First-principles data

Calculations on an O atom (bonded to 1 In, 1 Ga and 1 Zn; 3.07 Å from the defect) at interstitial H (charge +1; as a hydroxyl; nearest metals Zn at 2.5 Å, Zn at 2.6 Å, In at 2.7 Å, Zn at 2.9 Å and Zn at 3.0 Å) in amorphous InGaZnO4 quenched at 3 K/ps with r2SCAN (remark: not checked against measurements; a learned potential made the glass; without the cell's charged background, about 0.2 eV higher per unit of positive charge; with the core hole its sign may differ) yield an O 1s XPS binding energy shift (initial-state approximation) referenced to the mean of all O sites in the defect-free film of 0.27 eV and a change in the atom's initial-state O 1s binding energy on introducing the defect of 0.00 eV.